Computed values

amorphous Ga-Zn mixed oxide with a molar Ga-to-Zn ratio of 5:1, Ga atom (neighbours O at 1.92, 1.96 and 1.99 Å; H at 1.61 and 1.87 Å; nearest metal Ga at 3.02 Å; 1.61 Å from the defect) at an O vacancy holding two H (charge 0; as two H on metals; the missing O was bonded to 2 Ga and 1 Zn; nearest metals Ga at 1.7 Å, Ga at 1.9 Å, Zn at 2.0 Å, Ga at 3.0 Å and Ga at 3.2 Å); LAK ΔSCF on r²SCAN geometries (remark: not checked against measurements; a learned potential made the glass); Ga 2p binding energy relative to the average for gallium in the defect-free film: 0.10 eV
diarsenic triselenide (space group C2/m), Ptᵢ; DFT-HSE06 (remark: a lower state may be missing; this method missed its lab check); maximum stable charge state, q_max: 2 e; q_min (lowest stable charge state): -2 e